Simulation summary

We ran r2SCAN+U on orthorhombic WO(PO4) (Fddd) and found that its E(VB) − E(VB−1) in the spin channel of the valence-band maximum is 0.27 eV.

When CaAgPuCl6 (P-31c) is calculated with HSE06, the calculated E_g is 3.50 eV.

We ran r2SCAN+rVV10 on monoclinic SrLa4Se5 (C2/m) and found that its elastic modulus c46 is -21.9 GPa.

We ran r2SCAN on hexagonal Y3In (P6_3/mmc) and found that its ρλ figure of merit along the worst transport axis is 30.2 ×10⁻¹⁶ Ω m² and its spin polarization P of the electric current is 40 %.